DFT results

formula, symmetry, case, theory, remark, result
orthorhombic Ba4Sb4S11, Pnnm, -, r²SCAN+rVV10, -, E_form -1.29 eV per atom
alpha-TeO2(101), P41212, -, r²SCAN+U+rVV10, -, surface energy γ 0.53 J/m^2
monoclinic SrMg11Cu, C2/m, -, DFT (r2SCAN), -, bulk modulus B 39 GPa
tetragonal SmCu4P2, P42/mnm, -, DFT (r2SCAN), -, E_form -0.60 eV per atom
NiZnSb, F-43m, "(100) surface, no spin", DFT (r2SCAN), -, workfunction 4.33 eV
ilmenite-type LiAsO3, R-3, -, optB86b-vdW, -, E_form -1.71 eV per atom
orthorhombic KAlSb4, Pnma, "temperature: 300, doping: 20", DFT (r2SCAN), -, "Nv*K* for electrons (n = 10²⁰ cm⁻³, T = 300 K) 2.7; ratio of the maximum n-type power factor along the best axis to the worst-axis power factor at the same carrier concentration and 300 K 20.6; p-type Fermi surface complexity factor Nv*K* at 10²⁰ cm⁻³ and 300 K 1.1; p-type power factor anisotropy at 300 K (best-axis peak over worst-axis value at the same doping) 11.7"
orthorhombic Ti2Ni3Rh3, Pmmm, -, DFT (r2SCAN), -, volume per atom 12.8 Å³ per atom
tetragonal RhSn2, I4/mcm, nonmagnetic calculation, DFT (r2SCAN), -, E_form -0.36 eV per atom
hexagonal Re3Ni, P63/mmc, -, DFT (r2SCAN), -, E_form -0.12 eV per atom
InNbO3, C2/m, -, "an optimally tuned hybrid (PBE-based, with a spin-orbit correction)", -, "offset of the lowest direct gap above the band gap, calculated with the optimally tuned hybrid 0.09 eV"
orthorhombic Bi2O2S, Pnnm, P interstitial defect, a hydrogen-like model (on r²SCAN's band mass), a hydrogen-like estimate, donor level below the CBM 0.00 eV